First-principles data

compound  symmetry  method  remark  net magnetization [Bohr magnetons per atom]  observed
tetragonal SrNi2As2  I4/mmm, #139  BEEF-vdW  -  0.0  -
cubic TiO2  Fd-3m, #227  r2SCAN  -  0.0  -
cubic Zn3N2  Pn-3m, #224  HSE06  -  0.0  -
cubic Tl2AgCuF6  Fm-3m, #225  HSE06  -  0.0  -
hexagonal KLaEuF6  P-6, #174  r2SCAN  the magnetic order is undecided  0.8  -
triclinic BiNiO(AsO4)  P-1, #2  PBE  -  0.0  -
tetragonal LiCeIrSi2  P4/nmm, #129  r2SCAN  -  0.0  -
rhombohedral LiIn2SbO6  R3, #146  r2SCAN  -  0.0  -
cubic Fe6Ni2C  Fm-3m, #225  r2SCAN  -  1.9  -
rhombohedral MgFe6Ge4  R-3m, #166  PBE  -  0.0  -
rhombohedral Ar4CsKTe  R3m, #160  r2SCAN  -  0.0  -
triclinic LaLuF6  P1, #1  r2SCAN  -  0.0  -
monoclinic K3VO3S  P21/m, #11  r2SCAN  -  0.0  -
orthorhombic Rb3SbS4  Cmc21, #36  r2SCAN  -  0.0  -
trigonal LuCu3Se3  P-31m, #162  r2SCAN  -  0.0  -
hexagonal Ba2AuP  P63/mmc, #194  r2SCAN  -  0.0  -
LaTbNi4Sb4  P4mm  r2SCAN  4f moments left out  0.0  -
BaAg2O2  I41/amd  PBEsol  -  0.0  -
cubic ZrOTe  P213, #198  r2SCAN+rVV10  -  0.0  -
monoclinic Y2Ni17  C2/m, #12  PBE  -  0.4  Y2Ni17 (P63/mmc): saturation moment per atom 0.242 μB (magnetic measurement)
NiB2O4  P6122  r2SCAN+U  the magnetic order is undecided  0.3  -
monoclinic PbLaO2(NO3)  Cm, #8  vdW-DF-cx  -  0.0  -
tetragonal TlTe  I4/mcm, #140  PBE  -  0.0  -
tetragonal Sr2GeTcO6  P4/mcc, #124  r2SCAN+rVV10  -  0.0  -
hexagonal LaMnGa  P-62m, #189  r2SCAN  the magnetic order is undecided  0.0  -
monoclinic BaCuFeS3  C2/m, #12  r2SCAN  -  0.0  -
tetragonal Rb2NaCoO4  I-42m, #121  PBE  -  0.0  -
WTcCl6  P-31m  r2SCAN+U+rVV10  -  0.0  -
Sr3Co2O5  C2/m  r2SCAN+U  -  0.0  -
monoclinic Na2Fe3O8  C2/m, #12  r2SCAN  -  0.2  -
hexagonal TiFeGe  P-62m, #189  r2SCAN  -  0.0  -
hexagonal RbFeSiO4  P63, #173  PBE  -  0.0  -